1. Rh4 Si6 Th1 [P-6m2, No. 187]: r2SCAN crystal density 8.11 g/cm^3, energy relative to the most stable decomposition products 170 meV atom⁻¹, cohesive energy 5.76 eV/atom, DOS at E_F 0.28 per eV per atom
2. Al2 Be1 Te4 [I-42m, No. 121]: r2SCAN+rVV10 crystal density 4.72 g/cm^3, cohesive energy 3.57 eV/atom
3. Au1 Sb1 Te1 [P3m1, No. 156]: r2SCAN+rVV10 crystal density 9.79 g/cm^3, energy relative to the most stable decomposition products 35 meV atom⁻¹, cohesive energy 3.12 eV/atom, DOS at E_F 0.37 per eV per atom
4. smirnite (Bi2O2(TeO3)): r2SCAN+D4 crystal density 7.90 g/cm^3, energy relative to the most stable decomposition products -18 meV atom⁻¹ [lab value: density = 7.78 g/cm³ (smirnite, specific gravity)]
5. Cd1 H2 O2 [P-3m1, No. 164]: r2SCAN crystal density 4.87 g/cm^3, energy relative to the most stable decomposition products -23 meV atom⁻¹, cohesive energy 3.44 eV/atom [lab value: density = 4.79 g/cm³ (given as specific gravity)]
6. C1 O1 Ti2 [R-3m, No. 166]: r2SCAN+rVV10 crystal density 5.18 g/cm^3, energy relative to the most stable decomposition products -8 meV atom⁻¹, cohesive energy 7.10 eV/atom, DOS at E_F 0.41 per eV per atom
7. B4 Co4 Gd1 [P42/n, No. 86]: r2SCAN crystal density 7.99 g/cm^3, energy relative to the most stable decomposition products -20 meV atom⁻¹, cohesive energy 5.72 eV/atom, DOS at E_F 0.37 per eV per atom
8. beta-CuSCN [P63mc, No. 186]: r2SCAN crystal density 2.98 g/cm^3, energy relative to the most stable decomposition products 282 meV atom⁻¹, cohesive energy 4.68 eV/atom [lab value: CuSCN (phase not stated): density = 2843 kg/m³, or 2.843 g/cm³ (298 K)]
9. Ba1 Si2 [R-3m, No. 166]: r2SCAN+rVV10 crystal density 3.85 g/cm^3, energy relative to the most stable decomposition products 234 meV atom⁻¹, cohesive energy 4.19 eV/atom, DOS at E_F 0.42 per eV per atom [lab value: Ba1 Si2 (orthorhombic Ba1 Si2 type, Pnma): density = 3.68 g/cm³]
10. Cs2S2O3·H2O [C2/m, No. 12]: r2SCAN+rVV10 crystal density 3.72 g/cm^3, energy relative to the most stable decomposition products 25 meV atom⁻¹, cohesive energy 3.92 eV/atom
11. Nb2 O5 [Amm2, No. 38]: r2SCAN crystal density 3.83 g/cm^3, cohesive energy 6.66 eV/atom [lab value: Nb2 O5 (phase not stated): density = 4.47 g/cm³, cohesive energy = 6.85 eV per atom (atomization enthalpy at 298 K, from measured heats, thermochemical cycle)]
12. Cl5 Rb1 [Fmm2, No. 42]: r2SCAN crystal density 2.24 g/cm^3, energy relative to the most stable decomposition products 28 meV atom⁻¹, cohesive energy 2.03 eV/atom
13. Al4CO3S [Cmc21]: r2SCAN crystal density 2.70 g/cm^3, energy relative to the most stable decomposition products 208 meV atom⁻¹, cohesive energy 5.67 eV/atom
14. F6 In2 Li1 Sc1 [Fm-3m, No. 225]: r2SCAN+rVV10 crystal density 4.66 g/cm^3, energy relative to the most stable decomposition products 90 meV atom⁻¹, cohesive energy 4.68 eV/atom
15. CaHg6Cl8 [R-3]: r2SCAN+rVV10 crystal density 5.18 g/cm^3, energy relative to the most stable decomposition products 138 meV atom⁻¹, cohesive energy 2.16 eV/atom
16. Ba2 O6 Te1 Tl1 [Fm-3m, No. 225]: PBEsol crystal density 7.53 g/cm^3, DOS at E_F 0.09 per eV per atom